BaNi2Si2 (Cmcm, orthorhombic) by r²SCAN → heat of formation -0.59 eV/atom
Rb2SiAs2 (Ibam, orthorhombic) by r²SCAN → heat of formation -0.58 eV/atom
CuTa2S4 (P3m1, trigonal) by r2SCAN+rVV10 → heat of formation -1.07 eV/atom
CaI4 (P-1, triclinic) by r2SCAN+rVV10 → heat of formation -1.07 eV/atom
Ag2CdSiO4 (I-4) by HSE → heat of formation -1.34 eV/atom
ScCo (Pm-3m) by r²SCAN → heat of formation -0.29 eV/atom
Cu2HgSnTe4 (I-42m) by r2SCAN+rVV10 → heat of formation -0.17 eV/atom
Ba2SnS4 (P21/c) by HSE → heat of formation -1.59 eV/atom
La2Pd2Sn (C2/c, monoclinic) by r²SCAN → heat of formation -0.95 eV/atom
Li3Cu2O4 (C2/m) by r²SCAN → heat of formation -1.43 eV/atom
Cu2GeTeS2 (Imm2, orthorhombic) by r²SCAN → heat of formation -0.30 eV/atom
AgCu2SbS4 (I-42m, tetragonal) by r²SCAN → heat of formation -0.26 eV/atom
Y2NiZn16 (R3m, rhombohedral) by r²SCAN → heat of formation -0.28 eV/atom
rock-salt BaPo by r²SCAN → heat of formation -1.88 eV/atom
LaY2Pt (Pnma), no spin by r²SCAN → heat of formation -0.72 eV/atom
ThIrBi (F-43m) by r²SCAN → heat of formation -0.86 eV/atom
HfN (P63/mmc) by r²SCAN → heat of formation -1.92 eV/atom [experiment: HfN (cubic, Fm-3m): formation enthalpy -88.24 kcal/mol]
NiTaO4 (Cmmm) by r²SCAN → heat of formation -2.16 eV/atom
K3GaF6 (Fm-3m, cubic) by r2SCAN+rVV10 → heat of formation -3.08 eV/atom
Li4(OH)3Br (P21/m, monoclinic) by HSE → heat of formation -1.64 eV/atom
YNi6Zn6 (Immm) by r²SCAN → heat of formation -0.29 eV/atom
Cs2K4Co2O5 (P42/mnm, tetragonal) by r2SCAN+rVV10 → heat of formation -1.40 eV/atom
AgMg2F5 (Cmcm) by HSE → heat of formation -3.01 eV/atom
CuCrO4 (P-1, triclinic) by r2SCAN+U → heat of formation -1.36 eV/atom